TiSiC2 (R3m), biaxial ε_∥ = -1.5%, (0001) plane by PET-OMat-S+D3(BJ) (machine-learned potential) -> volume 11.4 Å³ per atom
Al3As2Sb (I-4m2) by PET-MAD-S 1.6 (machine-learned potential) -> bulk modulus 61 GPa